First-principles data

According to DFT (PBE), the (110) surface of Cs2HgO2 (space group I4/mmm) (9.6 Å film) has a conduction band minimum below the vacuum level of 1.50 eV. At the DFT (PBEsol) level, the (110) surface of InPbTe2 (space group P4/mmm) (9.5 Å film) shows a surface energy γ of 0.24 J/m^2. At the DFT (r2SCAN) level, neutral selenium on the tellurium site in ordered MgSe0.5Te0.5 (space group Pmn21) (32-atom host supercell, chemical potentials taken from the elemental phases) shows a ΔE_f of -0.84 eV. At the DFT (PBEsol) level, a substitutional ruthenium atom in copper (site fraction 1/27) shows an electronic DOS in a window of about ±0.4 eV centered on the Fermi energy of 0.384 states/eV per atom. At the PBEsol+U level, a substitutional chromium impurity at the germanium site in zinc metagermanate ilmenite (doped with 12.5% chromium) shows a net spin magnetic moment per cell of 2 μ_B and a maximum spin magnetic moment on a single atom of 2.407 μ_B. At the DFT (PBEsol) level, BiAgCs2I5Br (space group I4mm) (remark: doubtful: the cell and its end members may not have kept one structure) shows an alloy formation enthalpy from the Fm-3m parent compounds Cs2AgBiBr6 and Cs2AgBiI6 of 3.867 meV per atom. According to DFT (LDA), As2Se3 (space group C2/m) (remark: doubtful: it includes the strain energy of another functional's geometry) has an enthalpy of formation of -0.11 eV/atom. As measured, As2Se3 (monoclinic, P21/c) has a formation enthalpy of -102.5 kJ/mol (298.15 K). According to DFT (PBE), the yttria(010) surface (space group Pbcn) (film thickness 11.6 Å) has an ionization potential of 5.35 eV. According to PBE+U, a substitutional aluminum impurity at the zinc site (site 5 of 5) in Zn5HgS3Se3 (space group P3m1) (doped with 20% aluminum) (remark: doubtful) has a net spin magnetic moment per cell of 0.143 μ_B and a maximum spin magnetic moment on a single atom of 0.027 μ_B. At the WC level, Pt2CoTi3GeSi2 (space group Amm2) (remark: doubtful: the average over energy may be far from the value at the Fermi level itself, and can even change the other way) shows an electronic DOS in a window of about ±0.4 eV centered on the Fermi energy of 0.724 states/eV per atom. According to DFT (PBEsol), a 2D slab of PtPdTeSeS2 has an a-axis lattice constant of 5.563 Å, a b-axis lattice constant of 5.687 Å, an average nearest-neighbor distance ⟨d_NN⟩ of 2.321 Å, an out-of-plane distance between the outermost atoms of 1.909 Å, a Se–neighbour distance averaged over the 3 closest atoms of 2.477 Å and a Te–neighbour distance averaged over the 3 closest atoms of 2.548 Å. At the SevenNet-0 (machine-learned potential) level, the WTiN(11-20) surface (space group P3m1) (film thickness 7.5 Å) shows a surface energy γ of 2.41 J/m^2. According to DFT (PBEsol), a substitutional indium impurity at the aluminum site in AlNb2C MAX phase (site fraction 1/8) has an electronic DOS in a window of about ±0.4 eV centered on the Fermi energy of 0.367 states/eV per atom. According to rSCAN, NaCl-type hafnium carbide (remark: doubtful) has an electronic DOS in a window of about ±0.4 eV centered on the Fermi energy of 0.121 states/eV per atom. At the r²SCAN+rVV10 level, C15 NbCr2 (space group Fd-3m) (remark: doubtful) shows an electronic DOS in a window of about ±0.4 eV centered on the Fermi energy of 0.921 states/eV per atom. At the WC level, cadmium thiogallate (space group C2) shows a calculated energy gap of 2.12 eV. Measurements on CdGa2S4 (I-4) find a band gap of 3.4 eV (indirect, optical absorption).